Task: estimate the DFT (r2SCAN) result for NbCr₄C₂N [R3̄m].
Answer: net magnetization 0.00 μB/atom

Q: What does DFT (r2SCAN) give for Co₄Si₇ [R3̄m]?
A: The net magnetization is 0.00 μB/atom.

Task: estimate the DFT (r2SCAN) result for KCaAl2F9 [C2221].
Answer: net magnetization 0.00 μB/atom

Task: estimate the DFT (r2SCAN) result for Zr2SiN4 [P21/m].
Answer: net magnetization 0.00 μB/atom

Task: estimate the DFT (r2SCAN) result for Sr6Ni3O11 [Immm].
Answer: net magnetization 0.00 μB/atom

Q: What does DFT (r2SCAN) give for Zn₂BeO₃ [P2₁]?
A: The net magnetization is 0.00 μB/atom.

Q: What does DFT (r2SCAN) give for Ga₅Ge₃ [Pm]?
A: The net magnetization is 0.00 μB/atom.

Task: estimate the DFT (r2SCAN) result for C54 titanium disilicide [Fddd].
Answer: net magnetization 0.00 μB/atom

Task: estimate the DFT (r2SCAN) result for K2SnSi3O9 [R3].
Answer: net magnetization 0.00 μB/atom

Task: estimate the r2SCAN+rVV10 result for aluminium vanadate (AlVO₄) [P3₁21].
Answer: net magnetization 0.00 μB/atom

Q: What does DFT (r2SCAN) give for GaGe₃N₅ [P6̄]?
A: The net magnetization is 0.00 μB/atom.

Task: estimate the DFT (r2SCAN) result for NaBO2 [R-3c].
Answer: net magnetization 0.00 μB/atom

Task: estimate the r2SCAN+U result for NiSi₂O₅ [C2/c] (remark: the magnetic order is undecided).
Answer: net magnetization 0.25 μB/atom

Q: What does DFT (r2SCAN) give for Ba₂NiGe₂P₅ [P4/nmm]?
A: The net magnetization is 0.00 μB/atom.

Task: estimate the DFT (r2SCAN) result for TiRu2O6 [P21/c].
Answer: net magnetization 0.00 μB/atom

Q: What does r2SCAN+U give for Na₇TaMo₄Tc₃O₂₄ [P1] (remark: the magnetic order is undecided)?
A: The net magnetization is 0.00 μB/atom.

Task: estimate the DFT (r2SCAN) result for Au2RuMoO6 [P21/m].
Answer: net magnetization 0.00 μB/atom

Task: estimate the DFT (r2SCAN) result for Be₂ZrTiO₆ [R3̄].
Answer: net magnetization 0.00 μB/atom

Task: estimate the DFT (r2SCAN) result for CoPdGa [Pnma].
Answer: net magnetization 0.00 μB/atom

Task: estimate the r2SCAN+rVV10 result for B₂O₂S [R32].
Answer: net magnetization 0.00 μB/atom

Q: What does DFT (r2SCAN) give for Si₃BN₅ [P6̄]?
A: The net magnetization is 0.00 μB/atom.

Task: estimate the DFT (r2SCAN) result for SrInO₂(NO₂) [P4bm].
Answer: net magnetization 0.00 μB/atom

Task: estimate the DFT (r2SCAN) result for Sc₂BiTe [P6₃/mmc].
Answer: net magnetization 0.00 μB/atom

Q: What does DFT (r2SCAN) give for Ge₂O₃(TeO₃) [P31m]?
A: The net magnetization is 0.00 μB/atom.

Q: What does DFT (r2SCAN) give for VMn₂C [Pnma]?
A: The net magnetization is 0.00 μB/atom.

Q: What does r2SCAN+rVV10 give for ordered AlSb₀.₈P₀.₂ [I4/mmm]?
A: The net magnetization is 0.00 μB/atom.

Task: estimate the DFT (r2SCAN) result for Ca₃PN [Pm3̄m].
Answer: net magnetization 0.00 μB/atom

Q: What does DFT (r2SCAN) give for Tl₃HgNi₄O₁₄ [R3̄m]?
A: The net magnetization is 0.00 μB/atom.

Q: What does DFT (r2SCAN) give for HfCuAg2 [P4/nmm] (remark: the magnetic order is undecided)?
A: The net magnetization is 0.13 μB/atom.

Q: What does DFT (r2SCAN) give for Cu₃ZrO₄ [C2/c]?
A: The net magnetization is 0.00 μB/atom.

Q: What does DFT (r2SCAN) give for Ta₃Cr [Pm3̄n]?
A: The net magnetization is 0.00 μB/atom.

Q: What does DFT (r2SCAN) give for Sr₈Mo₈O₂₃ [I4/mmm]?
A: The net magnetization is 0.01 μB/atom.